First-principles data

In the lab, CuInTe2 (I-42d) shows a = 6.17 Å (298 K) and a density of 6.1 g/cm³ (chalcopyrite). LDA gives chalcopyrite copper indium telluride a lattice parameter a of 6.099 Å, a lattice parameter c of 12.22 Å, a density ρ of 6.336 g/cm³, an average nearest-neighbor distance of 2.584 Å and a d$_{min}$(Cu–any atom) of 2.518 Å.
r²SCAN predicts that ordered AlAs$_{0.5}$Sb$_{0.5}$ in R3m (+1% uniaxial strain along [11-20]) has a lattice parameter a of 4.193 Å, a lattice parameter c of 20.56 Å, a density ρ of 3.963 g/cm³, an average nearest-neighbor distance of 2.519 Å, a smallest first-neighbour distance of aluminum of 2.465 Å and a longest Al–neighbour distance in the first coordination sphere of 2.668 Å.